DFT results

Task: estimate the r²SCAN result for Sc$_6$Ni$_{16}$Si$_7$ G-phase (111).
Answer: surface energy σ 2.06 J m-2

Q: What does r²SCAN give for a (10$\bar{1}$)-oriented As5 K2 Nd1 O15 surface (Cc, No. 9)?
A: The surface energy σ is 0.52 J m-2.

Task: estimate the r²SCAN+rVV10 result for Zr$_5$Sn$_3$Si (11-20) (P6$_3$/mcm, no. 193).
Answer: surface energy σ 1.86 J m-2

Task: estimate the r²SCAN+rVV10 result for Cd$_2$SiS$_4$ (101) (I-42m, no. 121).
Answer: surface energy σ 0.43 J m-2

Task: estimate the r²SCAN+D4 result for the (001) surface of ScSbTe3 (Pnma).
Answer: surface energy σ 0.15 J m-2

Q: What does r²SCAN give for Sc$_5$Ge$_2$ (100) (C2/c, no. 15)?
A: The surface energy σ is 1.37 J m-2.

Task: estimate the PBEsol result for Ni$_2$GaS$_3$ (33-1) (Cc, no. 9) (ISPIN = 1).
Answer: surface energy σ 0.57 J m-2

Task: estimate the r²SCAN result for the (10-12) surface of HfN (P63/mmc).
Answer: surface energy σ 2.07 J m-2